Simulation summary

Rh thermal ALD on Rh(211) with Rh(acac)3 as precursor, O₂ as first co-reactant and H₂ as second co-reactant (doses: 10 Pa for 2 s then 100 Pa for 10 s then 100 Pa for 10 s, with 5 s purges, acac: acetylacetonate) was studied in a mean-field microkinetic model on rev-vdW-DF2 (worse than guessing on published processes) (remark: this model missed its lab check; every site acts as a step edge in the model; the model has no sink for the precursor's carbon, so any that stays limits growth; saturation is unsure, as dense layers rebuild the surface; self-limited growth), where its net growth per cycle of rhodium at a deposition temperature of 100 °C equals 0.36 atoms/nm², its net growth per cycle of rhodium at a deposition temperature of 200 °C equals 0.81 atoms/nm², its net growth per cycle of rhodium at a deposition temperature of 300 °C equals 1.0 atoms/nm² and its net growth per cycle of rhodium at a deposition temperature of 400 °C equals 0.94 atoms/nm².